First-principles data

Calculations on La2IrPt3Al4 (P-4m2) with r2SCAN yield a ρa(300 K) of 42 μΩ-cm and a c-axis resistivity at room temperature of 92 μΩ-cm.

With r2SCAN, we obtain for K2PtS2 (Immm) (at 600 K) a median speed of the phonons responsible for heat conduction along the easiest heat-flow direction of 2.3 km/s and a median heat-carrier lifetime in the most thermally conductive direction of 2.5 ps.

With HSE06+SOC, we obtain for holes in Li2MgSi (P-43m) a Seebeck coefficient S at T = 900 K and doping concentration 1e+18 cm⁻³ of 124 μV/K, a Seebeck coefficient S at T = 900 K and doping concentration 1e+19 cm⁻³ of 262 μV/K, a Seebeck coefficient S at T = 900 K and doping concentration 1e+20 cm⁻³ of 298 μV/K and a Seebeck coefficient S at T = 900 K and doping concentration 1e+21 cm⁻³ of 121 μV/K.

With r2SCAN, we obtain for AlB2-type MgB2 (P6/mmm) (remark: without LO-TO splitting) a top zone-centre optical mode of 709 cm^-1.

With r2SCAN+rVV10, we obtain for Cs2MnTe2 (Ibam) (at 300 K) a median speed of heat-carrying phonons along the lowest-κ direction of 0.88 km/s and a τ_median of heat carriers along the axis of smallest κ of 4.7 ps.

With r2SCAN+U+rVV10, we obtain for trigonal MnCr2O8 (P-3) (at a temperature of 600 K) a lattice thermal conductivity κL of 2.8 W m⁻¹ K⁻¹, a lattice thermal conductivity without isotope scattering of 2.8 W m⁻¹ K⁻¹, a lattice thermal conductivity at a grain size of 100 nm of 2.3 W m⁻¹ K⁻¹, a lattice contribution to the thermal diffusivity of 0.98 mm²/s, a constant-volume heat capacity of 2.86 MJ/(m³ K) and a heat-capacity-weighted anharmonic linewidth (% of frequency) of 4.7.

With r2SCAN, we obtain for cubic Ta3Ni2Si (Fd-3m) a superconducting Tc for a Coulomb pseudopotential of 0.10 of 2.4 K and a superconducting Tc for a Coulomb pseudopotential of 0.16 of 0.95 K.

Calculations on perovskite CaTcO3 with r2SCAN and HSE06 yield a static dielectric constant κ of 20.7.

With r2SCAN+rVV10, we obtain for trigonal SrZn2Sb2 (P-3m1) (remark: without LO-TO splitting) a top zone-centre optical mode of 172 cm^-1.

Calculations on rhombohedral RbScS2 (R-3m) (at a temperature of 600 K) with r2SCAN yield a single-grain lattice thermal conductivity κl (a axis, 100 nm grain) of 2.1 W m⁻¹ K⁻¹, a lattice contribution to the thermal conductivity along b within one grain of size 100 nm of 2.1 W m⁻¹ K⁻¹ and a lattice thermal conductivity κL of an individual 100 nm crystallite along the c axis of 1.1 W m⁻¹ K⁻¹.

Calculations on tetragonal KMgP (P4/nmm) (at a temperature of 300 K) with r2SCAN yield a lattice thermal conductivity (κl) along [100] of 6.0 W m⁻¹ K⁻¹, a LTC along the b-axis of 6.0 W m⁻¹ K⁻¹ and a κph ∥ c of 2.2 W m⁻¹ K⁻¹.

With r2SCAN+rVV10, we obtain for BiIn2S4 (P4/nnc) (at 300 K) a lattice thermal conductivity κL of 2.2 W m⁻¹ K⁻¹, a lattice thermal conductivity without isotope scattering of 2.2 W m⁻¹ K⁻¹, a lattice thermal conductivity at a grain size of 100 nm of 1.6 W m⁻¹ K⁻¹, a lattice contribution to the thermal diffusivity of 1.5 mm²/s, a constant-volume heat capacity of 1.42 MJ/(m³ K) and a heat-capacity-weighted anharmonic linewidth (% of frequency) of 3.2.

With r2SCAN, we obtain for monoclinic Mg2CdO3 (Cc) an electronic part of the relative permittivity (εel) of 3.50, an ionic dielectric constant of 3.39, a refractive index of 1.87, a Δn of 0.006, a R (below Eg) of 0.092 and an optical polarizability of 8.55 Å³ per formula unit.

Calculations on CaBi2Se4 (R-3m) with r2SCAN+rVV10 yield an upper limit of the phonon spectrum of 256 cm^-1, a highest zone-centre LO frequency of 256 cm^-1, a mean phonon frequency of 117 cm^-1, a Debye temperature from the first moment of the phonon density of states of 225 K, a width of the largest phonon bandgap of 0 cm^-1 and a ZPVE of 21.8 meV per atom.

With r2SCAN, we obtain for tetragonal La10Sn4O3 (I4/mmm) a relative increase in electrical resistivity with temperature at room temperature of 0.35 % per K, a resistivity ρ at T = 77 K of 17 μΩ-cm, a 300 K resistivity of a 8 nm line along the most conductive of the three axes of 72 μΩ-cm, a current-weighted MFP at room temperature of 2.3 nm, a transport relaxation time τtr (Drude model, 300 K) of 5.7 fs and an electronic part of the thermal conductivity at room temperature derived from the electrical resistivity via the W–F law of 8.7 W m⁻¹ K⁻¹.

Calculations on rhombohedral Ba3CaPdO6 (R-3c) (at a temperature of 600 K) with r2SCAN yield an ω at 50% κph accumulation (100 nm grains) of 67 cm^-1 and an ω at 90% κph accumulation (100 nm grains) of 222 cm^-1.

With r2SCAN, we obtain for Sr3W2O9 (C2/c) an upper limit of the phonon spectrum of 897 cm^-1, a highest zone-centre LO frequency of 897 cm^-1, a mean phonon frequency of 334 cm^-1, a Debye temperature from the first moment of the phonon density of states of 641 K, a width of the largest phonon bandgap of 87 cm^-1 and a ZPVE of 62.2 meV per atom.

With PBEsol+SOC, we obtain for orthorhombic TaTe3 (Cmcm) a ρa(300 K) of 25 μΩ-cm, a resistivity ρb at room temperature of 180 μΩ-cm and a c-axis resistivity at room temperature of 87 μΩ-cm.

Calculations on mobile electrons in α-strontium aluminate with r2SCAN+SOC yield a Seebeck coefficient S at room temperature and doping concentration 1e+18 cm⁻³ of -387 μV/K, a Seebeck coefficient S at room temperature and doping concentration 1e+19 cm⁻³ of -197 μV/K and a Seebeck coefficient S at room temperature and doping concentration 1e+20 cm⁻³ of -60 μV/K.

With r2SCAN+U, we obtain for orthorhombic GdMnGe2O7 (Cmme) a Gd root mean square displacement (1D RMSD) at 298 K of 0.064 Å, a Mn root mean square displacement (1D RMSD) at 298 K of 0.074 Å, a Ge root mean square displacement (1D RMSD) at 298 K of 0.065 Å and an O root mean square displacement (1D RMSD) at 298 K of 0.079 Å.

Calculations on monoclinic SrCaGaGeN (P21/m) (at a temperature of 600 K) with r2SCAN yield an ω at 50% κph accumulation (100 nm grains) of 60 cm^-1 and an ω at 90% κph accumulation (100 nm grains) of 122 cm^-1.

Calculations on tetragonal In2AsP (P-4m2) with HSE06 yield an electronic part of the relative permittivity (εel) of 10.2, a refractive index of 3.20, a Δn of 0.005, a R (below Eg) of 0.274 and an optical polarizability of 19.3 Å³ per formula unit.

With HSE06+SOC, we obtain for mobile electrons in rhombohedral Ba3Ta2O8 (R-3m) a Seebeck coefficient S at T = 900 K and doping concentration 1e+18 cm⁻³ of -531 μV/K, a Seebeck coefficient S at T = 900 K and doping concentration 1e+19 cm⁻³ of -335 μV/K and a Seebeck coefficient S at T = 900 K and doping concentration 1e+20 cm⁻³ of -154 μV/K.

Calculations on trigonal Li3GdP2 (P-3m1) (at a temperature of 600 K) with r2SCAN yield a single-grain lattice thermal conductivity κl (a axis, 100 nm grain) of 1.9 W m⁻¹ K⁻¹, a lattice contribution to the thermal conductivity along b within one grain of size 100 nm of 1.9 W m⁻¹ K⁻¹ and a lattice thermal conductivity κL of an individual 100 nm crystallite along the c axis of 1.3 W m⁻¹ K⁻¹.